{"compound": "CaSnN2", "space_group": "#166", "method": "r2SCAN", "E_rel (chalcopyrite) [meV atom⁻¹]": 48}